Calculated properties

Sc2CoGa, (110) slab, roughly 9 angstroms thick by HSEsol (remark: not the ground state; doubtful) -> work function 3.77 eV
TiSi4C5 [I-4], neutral Si-on-C antisite (next to 3 Si and 1 Ti), 40-atom cell by hybrid DFT (HSE06) -> calculated largest Eg near the Fermi energy 1.766 eV, calculated energy gap between occupied and unoccupied states 1.766 eV
tetragonal Ru2NiB2 [P4/mbm] by r2SCAN+rVV10 -> DOS within ~0.4 eV of EF 0.614 states/eV per atom
Ta2W2Se7Te [Pm], Fe substituting for Ta (next to 5 Se and 1 Te), 1 in 4 by PBEsol+DMFT -> largest persistent d-electron local moment in the paramagnet 0.860 Bohr magnetons, largest instantaneous d-shell magnetic moment 2.014 Bohr magnetons
tetragonal SrAl5Ga [P4mm] by DFT (PBEsol) -> E_form -0.10 eV/atom
tetragonal ScCrO4(110) surface [I4_1/amd], 9.5 Å thick film by DFT (r2SCAN) -> E_surf 0.78 J/m^2
orthorhombic Sn2ZnO3 [Pmmn], two-dimensional crystal, layer number N = 1 by HSE06+D3 -> calculated direct gap Eg,dir 3.669 eV
tetragonal CaIrPtSi2 [P4/nmm] by DFT (r2SCAN) -> E_form -1.03 eV/atom
Ti6Ge2Si [P31m] by WC -> DOS within ~0.4 eV of EF 0.728 states/eV per atom
tetragonal ScPd6Sb [P4/mmm], Ge substituting for Sb (Ge_Sb), site fraction 1/4 by DFT (PBEsol) -> ΔE_sub 0.16 eV
rhombohedral Sc4Ag2CuAl(11-20) surface [R-3m], 9.5 Å thick film by DFT (r2SCAN) -> mean nearest-neighbour distance 2.768 angstrom, slab thickness d between the centres of the outermost atoms 7.528 angstrom, minimum atomic pair distance r_min 2.671 angstrom
triclinic IrIn6Se2S [P1], Sn substituting for In (Sn_In) (site 6 of 6), x_Sn = 16.7% by DFT (PBEsol) -> DOS within ~0.4 eV of EF 0.192 states/eV per atom
orthorhombic TiW5PtAl [Pmm2] by rev-vdW-DF2 -> calculated bandgap 0.00 eV
rhombohedral Mg4Pd5Bi4 [R3m], neutral Mg-site vacancy (V_Mg) (11-fold site), cell size N_atoms = 52 by DFT (r2SCAN) -> DOS within ~0.4 eV of EF 0.365 states/eV per atom
hexagonal CaCo6As4 [P-6m2], Ni substituting for Co (Ni_Co) (11-fold site), site fraction 1/18 by DFT (r2SCAN) -> DOS within ~0.4 eV of EF 0.655 states/eV per atom
tetragonal Fe2CoPt [I-4m2], neutral Co-on-Pt antisite defect (Co_Pt), cell size N_atoms = 36 by DFT (r2SCAN) -> mean outward NN displacement Δr around the defect -0.052 angstrom, maximum host-atom displacement Δr_max 0.129 angstrom
tetragonal BaRhIrSn2 [P4/nmm], Ag substituting for Rh (Ag_Rh), x_Ag = 10% by DFT (r2SCAN) -> unit-cell edge length a 4.706 angstrom, length of lattice vector c 10.61 angstrom, average distance from the impurity site to the 4 nearest atoms 2.760 angstrom, relative change in volume per atom 0.758 %
CaSnO3 [Pnma], (100) surface, 11.4 Å film by DFT (PBEsol) -> electron affinity 4.65 eV
LaPt4Ag [F-43m], In substituting for Ag, 1 in 8 by DFT (r2SCAN) -> unit-cell edge length a 7.644 angstrom, average distance from the impurity site to the 16 nearest atoms 3.216 angstrom, relative change in volume per atom 0.288 %
tetragonal W2FeB2 [P4/mbm] by r2SCAN+rVV10 -> DOS within ~0.4 eV of EF 0.404 states/eV per atom, spin polarisation of the electronic states near the Fermi level -5.75 %, maximum atom-resolved spin moment 2.012 Bohr magnetons
ferroelectric LiTaO3 [R3c], P substituting for O (P_O), site fraction 1/24 by r2SCAN+D3(BJ)-ATM -> total spin magnetic moment of the cell 1 Bohr magnetons, maximum atom-resolved spin moment 0.421 Bohr magnetons
trigonal La2Au6Al [P-3m1] by DFT (r2SCAN) -> DOS within ~0.2 eV of EF 0.410 states/eV per atom
B35 FeGe(10-11) surface, 4.8 Å thick film by SevenNet-0 (machine-learned potential) -> E_surf 1.24 J/m^2
rhombohedral Sr3SeF3 [R-3], O substituting for F (O_F), site fraction 1/12 by DFT (r2SCAN) -> unit-cell edge length a 7.249 angstrom, length of lattice vector c 21.32 angstrom, average distance from the impurity site to the 4 nearest atoms 2.400 angstrom, relative change in volume per atom 0.156 %
orthorhombic SrCuO2 [Cmcm], Na substituting for Sr (Na_Sr), site fraction 1/8 by DFT (r2SCAN) -> ΔE_sub 2.98 eV
monoclinic PtIrGeSi3 [Cm] by DFT (PBEsol) -> mean atomic volume 16.0 A^3/atom
hexagonal La3AuGa3Ge2(10-10) surface [P-62m], 18.9 Å thick film by r2SCAN+D3(BJ)-ATM+SOC -> calculated bandgap 0.00 eV
trigonal RhCu2Al3(11-20) surface [P-3m1], 4.2 Å thick film by hybrid DFT (HSE06) (remark: doubtful: it includes the strain energy of another functional's geometry) -> E_surf 1.42 J/m^2
tetragonal NbPd9Al2 [P4/mmm], neutral Al-site vacancy (V_Al), cell size N_atoms = 48 by DFT (r2SCAN) -> DOS within ~0.4 eV of EF 0.541 states/eV per atom
monoclinic Pd5Cu2Sb [C2/m], neutral Cu-site vacancy (V_Cu), 32-site supercell, all Δμ = 0 relative to the elemental phases by DFT (PBEsol) -> formation energy E_f 1.21 eV
tetragonal Ta2Ge [I4/mcm] by DFT (r2SCAN) -> mean atomic volume 16.7 A^3/atom
monoclinic GaAlBN3 [Cc] by hybrid DFT (HSE06) -> unit-cell edge length a 8.831 angstrom, b-axis lattice constant 5.112 angstrom, length of lattice vector c 5.564 angstrom